Computed values

Formula; Space group; System; Method; HSE06 limiting barrier height for carriers from GaAs [eV]; Hybrid-functional (HSE06) hole barrier ΔEv from GaAs for the most stable surface [eV]; Conduction-band discontinuity with respect to GaAs (HSE06 hybrid functional, lowest-energy surface) [eV]
K2PbCr2O8; R-3m; (0001) surface; band alignment (HSE06, as a correction to r²SCAN+rVV10); 0.30; 0.30; 1.89